DFT results

crystal, space group, functional, result
monoclinic Cu₂ZnSiO₄, "Pc, #7", r2SCANh, calculated band gap 1.27 eV
CaZn2WN4, Pbca, r2SCAN meta-GGA, calculated density 6.29 g cm⁻³; ΔE vs. competing phases 36 meV/atom; atomisation energy per atom 4.69 eV/atom